NiPd [R-3m]; LDA; net magnetic moment μ 0.53 μ_B/atom
trigonal Cd2HgSeTe2 [No. 156]; Stillinger-Weber (force field); mean atomic volume 31.9 Å³/atom
L12 AgAu3 [No. 221], Pd on the Ag site, 1 out of 8; PBEsol; substitutional energy -0.13 eV
ferroelectric LiNbO3, neutral Nb antisite on the Li site, 40-atom host supercell; PW91; calculated largest energy gap near the Fermi level 2.385 eV; calculated gap between the highest occupied and lowest unoccupied levels 0.088 eV [expt.: undoped LiNbO3 (trigonal, R3c): band gap 4.0 eV]
ZrHfS2Se2 [P-3m1], neutral Zr-on-Hf antisite, 24-atom cell, from the pure elements; LDA (remark: doubtful: it includes the strain energy of another functional's geometry); defect formation enthalpy ΔH_f -0.05 eV
monoclinic GaAlO3, (1 0 0) face, 5.9 Å thick film; PBEsol; mean nearest-neighbour distance 1.812 Å; geometric slab thickness excluding atomic radii 3.976 Å; min. internuclear distance 1.777 Å
tetragonal LiBGeO4 [No. 82], (1 0 0) face, 4.6 Å thick film; HSE06@PBE; electron affinity 2.70 eV
monoclinic FePtPd2Ni2 [No. 5]; PBEsol; mean atomic volume 13.0 Å³/atom
rhombohedral ScAl3O6 [No. 146]; PBE0; calculated largest energy gap near the Fermi level 7.935 eV; calculated gap between the highest occupied and lowest unoccupied levels 7.935 eV
monoclinic InGaO3, (0 0 1) face, 11.9 Å thick film; PBE; electron affinity 5.97 eV
orthorhombic ordered In0.5Al0.5N [No. 26], (0 1 0) face, 11.6 Å thick film; PBE0@PBE; calculated electronic band gap 2.66 eV [expt.: In0.5Al0.5N (alloy, wurtzite, P63mc): optical gap 2.56 eV (film, sputtered on sapphire, degenerate n-type 10^20-10^21 cm-3, Burstein-Moss shifted)]
B2 MgAu [Pm-3m], (110) surface, 9.3 Å film; PBE; mean nearest-neighbour distance 2.819 Å; geometric slab thickness excluding atomic radii 6.967 Å; min. internuclear distance 2.791 Å